Simulation summary

PBE+D3(BJ) predicts that a two-dimensional structure of Bi3SbS6 (remark: doubtful: it includes the strain energy of another functional's geometry) has an energy of mixing from Sb2S3 and Bi2S3 as such sheets of 12.42 meV/atom.